amorphous In-Ga-Zn oxide (In:Ga:Zn = 4:2:3), O atom (bonded to 2 In and 1 Ga at 1.88 to 2.22 Å), defect-free, quenched sample 3; r2SCAN with semicore states (remark: such values missed their lab check; a learned potential made the glass); ¹⁷O QCC (C_Q): 2.80 MHz
wurtzite aluminium nitride [P63mc], point defect Pt_Al, off-centre Pt configuration, q = -3, n_def = 1 × 10^20 cm^-3, phonon–electron scattering omitted; PBEsol (partly with r2SCAN force constants) + T-matrix and Boltzmann transport (remark: the same calculation in r2SCAN missed its lab check on dopants that give free carriers; the defect's scattering is probably a little low); mean defect-induced phonon scattering rate at 2 THz: 420 ns⁻¹; mean defect-induced phonon scattering rate at 3 THz: 230 ns⁻¹; mean defect-induced phonon scattering rate at 4 THz: 58 ns⁻¹; mean defect-induced phonon scattering rate at 6 THz: 220 ns⁻¹; mean defect-induced phonon scattering rate at 8 THz: 210 ns⁻¹; mean defect-induced phonon scattering rate at 12 THz: 170 ns⁻¹
bare Mo(110), surface Mo atom (bonded to H and 10 Mo, and to C and Mo of the adsorbate; 0.1 Å above the adsorbate-free surface's top heavy atom; one of 2 alike) beside reacted Mo(C6H6)2 (split into C12H11Mo (on Mo) and H (on Mo)), coverage 0.89 per nm²; r2SCAN ΔSCF on r2SCAN+rVV10 geometries (remark: its lab check passed, but had no case like this; other products may be lower); Mo 3d5/2 binding energy (referenced to the Fermi level, calibrated to one measured line): 227.81 eV; Mo 3d5/2 chemical shift referenced to the substrate's own Mo 3d5/2 line: -0.09 eV; Mo 3d5/2 CLS in the initial-state approximation, relative to the substrate peak: 0.02 eV; final-state relaxation term in BE(Mo 3d5/2) − BE(substrate Mo 3d5/2): -0.11 eV
gas-phase SO(OH)⁺ production via e⁻ + SO(OH)2 → SO(OH)⁺ + OH + 2e⁻, parent molecule: sulfurous acid; CCSD(T)//ωB97X-D3(BJ) (remark: not checked against measurements); E_th (thermochemical, 0 K): 11.88 eV
sixth transition state in the aqueous cleavage of the Si-N bond of Si(NH2)2F-NHSiH3 (a cluster model of silicon nitride) by water, 4 further explicit waters, in pure water, associative path; at this point: Si-N breaks; B3LYP-D4/C-PCM; d(Si–N) for the bond to the leaving group: 2.571 angstrom; magnitude of the imaginary wavenumber: 32 cm⁻¹
O2 adsorbed on Ni-terminated δ-Ni2Si(100) (axes b < a < c); rev-vdW-DF2 (remark: this method missed its lab check; some starts fell apart, so it may be short-lived); surface binding energy of the adsorbate, E_b (negative if bound): -1.79 eV; formation energy relative to H2O(g) and H2(g): 3.06 eV
Mo3Al [Pm-3n], off-center N on Al's site; RPBE (remark: not checked against measurements); E_f − E_f,min for N sites, Mo-rich limit bounded by zero native defect formation energy: 0.64 eV; E_f − E_f,min for N sites, Al-rich limit bounded by zero native defect formation energy: 2.53 eV; formation energy relative to the most stable N site, at the midpoint of the chemical potential range: 1.58 eV
hR6-calcium disilicide, single-crystalline, (0001) top surface, I ∥ [11-20], specularity parameter p = 0 at all surfaces; r2SCAN + a Boltzmann size-effect model (remark: not checked against measurements; its bulk resistivity comes from a calculation that missed its lab check); ρ_film (5 nm, 295 K): 42.8 μΩ-cm; ρ_film (10 nm, 295 K): 35.9 μΩ-cm; ρ_film (20 nm, 295 K): 31.9 μΩ-cm
O-site vacancy in 1:1 In:Ga amorphous oxide (cation atomic ratio), N = 180 atoms, sample 3; HSE06 (relaxed in HSE06) (remark: a learned potential made the glass; not checked against measurements; the RPA puts such levels lower in energy; corrected for the glass's own relaxation); +2/0 transition level depth below the conduction band edge, from the global-minimum site of each charge state: -0.30 eV
AlIr [Pm-3m], freestanding 0.64 nm (110) film, 3 atomic planes, ordered array of 7.9 Cl adatoms per nm² on the upper surface; PBEsol + non-self-consistent spin-orbit coupling on rescaled r2SCAN geometries; density of states at the Fermi energy per conductor atom: 0.485 states/(eV atom)
gallium zinc oxide (amorphous, 1 Ga per 1 Zn), O atom (of a hydroxyl; neighbours Ga at 1.91 Å (which has 5 O), Zn at 1.97 Å (3 O); H at 0.970 Å; 0.97 Å from the defect) at interstitial H (charge -1; as a hydroxyl; nearest metals Ga at 2.4 Å, Zn at 2.4 Å, Zn at 2.7 Å, Zn at 3.1 Å and Zn at 3.2 Å); r2SCAN meta-GGA (remark: such values missed their lab check; a learned potential made the glass; metals trap two of the electrons, and in HSE06 such forms are almost never as stable as charge +1; includes a lasting rearrangement of the glass; the sign means little, as η is near 1); ¹⁷O QCC (C_Q): 7.00 MHz; EFG asymmetry parameter η: 0.86
reaction Ti(CH3)Cl3(g) + 21/4 SiH3Cl(g) → TiSi2(s) + SiCl3CH3(g) + 3/4 SiHCl3(g) + 3/2 SiCl2(g) + 15/2 H2(g); ωB97M(2) with measured sublimation enthalpies and rev-vdW-DF2's formation energy of the solid (remark: the same calculation in ωB97M-V missed its lab check); 298 K reaction enthalpy: -0.03 eV
an O vacancy in amorphous In-Ga-Zn oxide (In:Ga:Zn = 5:1:6), 162-atom sample no. 6; HSE06 + transition-state theory with r2SCAN prefactors (remark: a learned potential made the glass; not checked against measurements); log10 diffusion coefficient (cm²/s) of the defect with charge +2 at T = 100 °C: -13.3; log10 diffusion coefficient (cm²/s) of the defect with charge +2 at T = 200 °C: -10.8; log10 diffusion coefficient (cm²/s) of the defect with charge +2 at T = 300 °C: -9.2; log10 diffusion coefficient (cm²/s) of the defect with charge +2 at T = 400 °C: -8.2
amorphous Ta45Al30C25, melt-quenched; DFT (PBEsol) (remark: some light atoms bonded to each other; a learned potential made the glass); characteristic distance from C to its nearest C neighbour: 2.95 angstrom; typical separation between each C atom and its closest Al atom: 2.11 angstrom; typical separation between each C atom and its closest Ta atom: 2.13 angstrom; characteristic distance from Al to its nearest Al neighbour: 2.68 angstrom; typical separation between each Al atom and its closest Ta atom: 2.71 angstrom; characteristic distance from Ta to its nearest Ta neighbour: 2.86 angstrom
the gas-phase reaction Rh(EtCp)(CO)2 → Rh(CO)2 + EtCp; a collision-limit estimate on CCSD(T)//PBE0-D3(BJ) with Lindemann falloff (remark: not checked against measurements); log10 of the upper limit to the rate constant in s⁻¹ at 300 °C in 100 Pa of N2: -15.2
H loss from cyclo[C(CHCH)CHCHCHCH]* to the surface, giving cyclo[C(CHC)CHCHCHCH]* + H*, on Ru(0001); harmonic transition-state theory on rev-vdW-DF2 (remark: this method missed its lab check on barriers); log10 k_fwd (s⁻¹) at 200 °C: 10.5; log10 k_fwd (s⁻¹) at 300 °C: 11.0; log10 k_fwd (s⁻¹) at 400 °C: 11.4; common logarithm of the rate constant of the back reaction in s⁻¹ per site, at 300 °C and unit coverages: 8.0
wz-AlN:Ca,Hf with 4.17% Ca and 4.17% Hf as percentages of all cation sites, stress-free, single Al44Ca2Hf2N48 special quasirandom structure, lowest-barrier path found without constraints for polarization reversal in 48 formula units; r2SCAN+rVV10 (remark: not checked against measurements); energy barrier for polarization reversal: 79.5 meV per formula unit
gaseous ZrEtCl3, name: trichloro(ethyl)zirconium; ωB97M-V//ωB97X-D3(BJ) (remark: not checked against measurements); vertical ionization energy: 9.83 eV; first adiabatic ionization energy: 8.97 eV; vertical electron affinity: 0.67 eV; EA (adiabatic): 1.25 eV; VDE (anion): 1.83 eV
CCHC on O/Rh(211) at an O precoverage of 19.7 atoms/nm², periodic surface cell of 1.07 square nanometres; r2SCAN+rVV10//rev-vdW-DF2 (remark: the same calculation in rev-vdW-DF2 missed its lab check on clean surfaces; the surface itself rearranges; the energy of spin polarization is rev-vdW-DF2's; the layer rearranges into a higher form than its reference, and a lower one may exist; may include a further rebuilding of the surface; the slab's lower magnetic state isn't used); formation energy relative to CH4(g) and H2(g): 5.88 eV; change in adsorbate binding energy from the clean surface (positive = weakened, negative = strengthened): 2.30 eV
a-SiO2 (4.1 OH/nm²), C atom (in a molecule with no bond to the surface; bonded to H, 2 C and Hf; one of 10 alike) of intact adsorbed HfCp2Cl2, surface concentration Γ = 0.69 nm⁻²; PBEsol ΔSCF on r2SCAN+rVV10 geometries (remark: not checked against measurements; one small patch, and a learned potential made the glass; the surface is metastable, as it has a lower form); core-level C 1s binding-energy shift (relative to C bonded to H, 2 C and Hf in gaseous HfCp2Cl2): -0.61 eV
a-InGaZnO4 (6.9 OH/nm²), Mg atom (in HMgO; bonded to O, and to 3 O of the surface) of the adsorbed product of the step O-Mg(C5H5)* + H2O → O-Mg(OH)* + CpH (earlier: MgCp2 binds at O-H and loses Cp as CpH), surface concentration Γ = 0.86 nm⁻²; r2SCAN on r2SCAN+rVV10 geometries (remark: one small patch, and a learned potential made the glass; the surface is metastable, as it has a lower form; the product may have lower forms); Mg Bader charge (ground state): 1.70 e; Bader atomic charge q(Mg) in the core-hole final state, hole charge counted: 2.30 e; increase in the adsorbate's Bader electron population with the core hole (an overestimate of the charge transfer): 0.36
one In atom on free-standing graphene with a trivacancy; rev-vdW-DF2 on r2SCAN+rVV10 geometries (remark: the same calculation in r2SCAN+rVV10 missed its lab check); binding strength at the deepest site, measured from the isolated atom (positive if bound): 2.31 eV; E_TS − E_free atom for penetration through the sheet: -2.28 eV; energy change from an adatom on the pristine sheet to the most stable site: -1.36 eV; energy relative to an adatom on the pristine sheet at the transition state for passing through: -1.34 eV
SF6 adsorbed on Si0.5Ge0.5(100)-(2×1), with one H on each dimer atom, coverage 0.82 per nm², intact; r2SCAN+rVV10 (remark: one random arrangement of the alloy; at best metastable, as a reacted form is lower in r2SCAN+rVV10); total Bader charge summed over the adsorbate atoms, net of nuclear charge: -0.04 e; vacuum energy level shift on adsorption: -0.04 eV
Zr2Ag [I4/mmm], r2SCAN structure; HSE06 hybrid DFT; average carrier speed at the Fermi level: 5.91 ×10⁵ m/s